## GaAl₂SbAs₂ in P3m1, #156
PET-MAD-S 1.6 (machine-learned potential) results
bulk modulus B: 60 GPa

## Zn₂TiSnO₆ in C2/m, #12
rigid-ion Morse (force field) results
bulk modulus B: 148 GPa

## RhCoAl₂ in P4/mmm, #123
MACE-MPA-0 (machine-learned potential) results
bulk modulus B: 196 GPa

## CdTe (cadmium(II) telluride)
SevenNet-0 (machine-learned potential) results
bulk modulus B: 34 GPa
observed: bulk modulus 42.4 GPa (zincblende)

## Ga₄TeSeS₂ in R3m, #160
SevenNet-0+D3(BJ) (machine-learned potential) results
bulk modulus B: 21 GPa

## SnSi₂Ge₃ in I4̄m2, #119
PBE results
bulk modulus B: 63 GPa

## La₂PbSnO₆ in R3̄, #148
MACE-MPA-0 (machine-learned potential) results
bulk modulus B: 84 GPa

## TlNa2 in P6/mmm
PET-OMAD-S (machine-learned potential) results
bulk modulus B: 17 GPa